Calculations on In2EuO4 (space group C2/m) with DFT-PBEsol yield a net magnetic moment μ of 0.9 μB/atom.
Calculations on Ga4Rh5Mo (space group P4/mmm) with N12 yield an electronic density of states near the Fermi level (within about 0.2 eV) of 0.481 states/eV per atom.
Calculations on a neutral Ir-on-In antisite in MgIr2In (space group P4/mmm) (32-atom cell, from the pure elements) with DFT-PBEsol yield a defect formation energy of 1.4 eV.
With DFT-HSE06, we obtain for the point defect V_W^{0} in ordered W0.125Mo0.875 (space group P4/mmm) (32 atoms per supercell) (remark: doubtful) an electronic density of states near the Fermi level (within about 0.4 eV) of 0.459 states/eV per atom.
Calculations on InYMg (space group P-62m) with DFT (LDA) yield an electronic density of states near the Fermi level (within about 0.4 eV) of 0.337 states/eV per atom.
Calculations on a two-dimensional structure of InSbO3 with sX-LDA yield a calculated largest gap near EF of 4.104 eV and a calculated HOMO-LUMO gap of 4.104 eV.
With DFT-PBEsol, we obtain for BiLaO3 (space group P21/c) a shear modulus (VRH average) of 28.29 GPa, a Hill-averaged Young's modulus of 73.70 GPa, a νH of 0.303, a vL (polycrystal) of 3.571 km s⁻¹ and a transverse elastic wave velocity in the polycrystal of 1.900 km s⁻¹.
With DFT-HSE06, we obtain for the point defect V_As^{0} (site 1 of 2) in Al2Ga2PAs3 (space group Amm2) (32 atoms per supercell) a calculated HOMO-LUMO gap of 0.000 eV.
With DFT-HSE06, we obtain for Ca5Mg (space group P-62m) an electronic density of states near the Fermi level (within about 0.4 eV) of 0.827 states/eV per atom.
With SOGGA11, we obtain for CuSrBaAsO (space group Pm) a cell volume per atom of 24 A^3/atom.
Calculations on the point defect V_As^{0} (site 1 of 3) in La4As3Se (space group P2/c) (32-atom supercell, elemental reference states) with DFT-HSE06 (remark: doubtful: it includes the strain energy of another functional's geometry) yield a defect formation energy of 4.2 eV.
Calculations on Rh2SrB2N (space group I4/mmm) with AM05 yield an electronic density of states near the Fermi level (within about 0.4 eV) of 0.305 states/eV per atom.